With r²SCAN, we obtain for a (10$\bar{1}$1)-oriented surface of Al$_7$C$_3$N$_3$ (P6$_3$mc, #186) (C-terminated, with Al and N beneath) a work function of 4.37 eV.
With r2SCAN with HSE06 band edges, we obtain for strontium-site lanthanum (La$_{\mathrm{Sr}}$) in Sr$_5$Ga$_6$O$_{14}$ (P2$_1$/c, #14) (Wyckoff position 4e at (0.41, 0.75, 0.0)) a transition level above valence band (+1/0) of 4.72 eV, a transition level below conduction band (+1/0) of 0.04 eV, a transition level above valence band (0/-1) of 4.75 eV and a transition level below conduction band (0/-1) of 0.01 eV.
Calculations on a vacancy of O next to a vacancy of O in HfZrO4 (Pc) (an ordered alloy) with HSE06 (remark: shallow levels aren't counted) yield a highest stable charge of 4 e and a lowest stable charge of -4 e.
Calculations on the (0001) surface of MnPtF6 (R-3) (ending in half a plane of Mn over 3 F, from the bulk band edges) with r2SCAN+U yield an electron affinity of 6.35 eV.
Calculations on selenium-site iodine (I$_{\mathrm{Se}}$) in BiRhSe (P2$_1$3, #198) with HSE06 (remark: further charges may be stable) yield a transition level above valence band (+1/0) of 0.68 eV and a transition level below conduction band (+1/0) of 0.02 eV.
Calculations on a (101)-oriented surface of NiIr (I4$_1$/amd, #141) (Ni-terminated, with Ir beneath) with r²SCAN yield a tensile surface stress averaged over directions of 1.9 N/m.
Calculations on the (001) surface of CeCu2Ge2 (I4/mmm) (ending in half a plane of Ce over Ge) with r²SCAN yield a tensile surface stress averaged over directions of 0.3 N/m.
With r²SCAN, we obtain for the (110) surface of Dy3InS6 (Pnnm) (ending in S (out of In2S4) over S, from the bulk band edges) (remark: 4f levels left out) an ionization energy of 6.00 eV.
Calculations on a (010)-oriented surface of walstromite (BaCa$_2$Si$_3$O$_9$) (terminated by O (out of SiO), with BaO, Si (out of SiO) and O beneath) with r²SCAN yield a surface energy of 0.81 J/m².
With r²SCAN, we obtain for the zinc-nitrogen pair (Zn$_{\mathrm{Ga}}$–N$_{\mathrm{O}}$) in InGaZnO$_4$ (P2/m, #10) (ordered alloy structure) a metastable transition level above valence band (+1/0) of 0.34 eV and a metastable transition level above valence band (0/-1) of 0.57 eV.
With CCSD(T) embedded in RPA+, we obtain for diffusion of interstitial cobalt in zinc-blende BN (neutral, unpaired electrons: 1) (remark: this method missed its lab check) a migration barrier (in all three dimensions) of 0.79 eV.
Calculations on the zinc-carbon pair (Zn$_{\mathrm{Al}}$–C$_{\mathrm{Al}}$) in α-Al$_2$O$_3$ with PBE0 yield a transition level above valence band (+3/+2) of 0.58 eV, a transition level above valence band (+2/+1) of 0.93 eV, a transition level above valence band (+1/0) of 1.46 eV, a transition level above valence band (0/-1) of 5.58 eV and a transition level above valence band (-1/-2) of 5.82 eV.